Compound & Case & Method & Remark & Result \\
\hline
clean Ru(0001) & reaction [C3H4F3S]* + Ru(tmm)(CO)3 → [C3H4F3S]Ru(tmm)(CO)2* + CO (Ru(tmm)(CO)3 = tricarbonyl(trimethylenemethane)ruthenium) at a full inhibitor layer of CF3C2H4SH (bound by CF3C2H4SH → C3H4SF3* + ½ H2; 5.7 per nm²), 1.57 nm² cell, gas at 10 Pa & transition-state theory on rev-vdW-DF2//r2SCAN+rVV10 & not checked against measurements; from a constrained structure, not a true saddle; its electronic state is in doubt; with estimated vibrations & log10 of the rate constant of the reaction from the adsorbed state in s⁻¹ (250 °C) -83.8 \\
amorphous HfO2 with 6.7×10¹⁴ OH/cm² & reaction O-H* + HfCp(NMe2)3 → O-Hf(C5H5)(NMe2)2* + HNMe2 (HfCp(NMe2)3 = (cyclopentadienyl)tris(dimethylamido)hafnium) at a full inhibitor layer of 1-octanethiol (bound by OctSH + OH* → C8H17S* + H2O; 4.2 per nm²), less one molecule per cell,, 1.19 nm² cell, gas at 10 Pa & transition-state theory on optB88-vdW//r2SCAN+rVV10 & not checked against measurements; a surface atom is drawn up, over an unknown barrier; from a constrained structure, not a true saddle; one patch of a glass that a learned potential made; the top may be a constrained point on the way into the layer; with estimated vibrations & log10 of the rate constant of the reaction from the adsorbed state in s⁻¹ (250 °C) -12.4 \\
amorphous WO3 with 4.1 OH per nm² (a model of tungsten's native oxide), carrying the product of O-H* + Ru(dmpd)2 → O-Ru(dmpd)* + Hdmpd & reaction Ru(dmpd)* + H2 → RuH(dmpd)* + H* (with that H on an atom that held the fragment), 1.46 nm² cell, gas at 10 Pa & transition-state theory on optB88-vdW//r2SCAN+rVV10 & not checked against measurements; an unconfirmed saddle; one patch of a glass that a learned potential made; the path was followed in a higher electronic state; the precursor's own reaction is doubtful; with estimated vibrations & log10 of the rate constant of the reaction from the adsorbed state in s⁻¹ (250 °C) -2.0 \\
amorphous SiO2 with 4.1×10¹⁴ OH/cm² & reaction O-[C6H15Si]* + Ru(EtCp)2 → O-Ru(EtCp)* + [C6H15Si]EtCp (Ru(EtCp)2 = bis(ethylcyclopentadienyl)ruthenium) at a full inhibitor layer of (tert-butyl)(dimethylamino)dimethylsilane (bound by SiMe2(tBu)(NMe2) + H* → SiC6H15* + C2H7N; 2.1 per nm²), 1.45 nm² cell, gas at 10 Pa & transition-state theory on rev-vdW-DF2//r2SCAN+rVV10 & not checked against measurements; from a constrained structure, not a true saddle; one patch of a glass that a learned potential made; the slab has a lower form; with estimated vibrations & log10 of the rate constant of the reaction from the adsorbed state in s⁻¹ (250 °C) -48.5 \\
amorphous Al2O3 slab terminated by 7.2 F per nm² & reaction HfCl4 → HfCl3* + Cl* at a full inhibitor layer of (dimethylamino)trimethylsilane (bound by SiMe3(NMe2) → SiMe3(NMe2)*; 0.9 per nm²), 1.11 nm² cell, gas at 10 Pa & transition-state theory on optB88-vdW//r2SCAN+rVV10 & not checked against measurements; from a constrained structure, not a true saddle; one patch of a glass that a learned potential made; the slab has a lower form; with estimated vibrations & log10 of the rate constant of the reaction from the adsorbed state in s⁻¹ (250 °C) 6.3 \\
TiN(100) (clean surface) & reaction [C5H7O2]* + WF6 → F* + [C5H7O2]WF5* at a full inhibitor layer of acetylacetone (enol) (bound by Hacac → C5H7O2* + ½ H2; 3.4 per nm²), less one molecule per cell,, 1.78 nm² cell, gas at 10 Pa & transition-state theory on optB88-vdW//r2SCAN+rVV10 & not checked against measurements; from a constrained structure, not a true saddle; its electronic state is in doubt; the adsorbed precursor is ionized, so this holds only at about one per cell; with estimated vibrations & log10 of the rate constant of the reaction from the adsorbed state in s⁻¹ (400 °C) 5.5 \\
clean Cu(111) & reaction HfCp(NMe2)3 → Hf(C5H5)(NMe2)2* + NMe2* (HfCp(NMe2)3 = (cyclopentadienyl)tris(dimethylamido)hafnium) at a full inhibitor layer of butyltrihydroxysilane (bound by Si(nBu)(OH)3 → SiC4H11O3* + ½ H2; 5.4 per nm²), less one molecule per cell,, 1.48 nm² cell, gas at 10 Pa & transition-state theory on rev-vdW-DF2//r2SCAN+rVV10 & not checked against measurements; a surface atom is drawn up, over an unknown barrier; from a constrained structure, not a true saddle; the inhibitors move aside, over an unknown barrier; the reference layer relaxed to a lower form; with estimated vibrations & log10 of the rate constant of the reaction from the adsorbed state in s⁻¹ (250 °C) -29.0 \\
W(110) with a (2×1) array of threefold-coordinated O adatoms at a coverage of 0.5 ML & reaction MoO2Cl2 → MoO2Cl* + Cl* at a full inhibitor layer of aniline (bound by aniline → C6H6N* + ½ H2; 3.5 per nm²), 1.70 nm² cell, gas at 10 Pa & transition-state theory on rev-vdW-DF2//r2SCAN+rVV10 & not checked against measurements; from a constrained structure, not a true saddle; the top may be a constrained point on the way into the layer; with estimated vibrations & log10 of the rate constant of the reaction from the adsorbed state in s⁻¹ (400 °C) 6.7 \\